At the DFT-r2SCAN level, Pd2Ni (I4/mmm) shows an average volume per atom of 13.6 Å3/atom. According to DFT-PBEsol, GeSiSn2 (Imm2, orthorhombic) has a Voigt–Reuss–Hill shear modulus of 33.44 GPa, a Young's modulus (Voigt–Reuss–Hill average) of 83.73 GPa, an ω_max(Γ) of the simulation cell of 356.4 cm⁻¹, an energy of mixing ΔE_mix (reference states: SnGe and SnSi, both in space group P-6m2) of 3.299 meV atom⁻¹, a ν (Hill average) of 0.252 and an empirically estimated Vickers hardness of 5.049 GPa.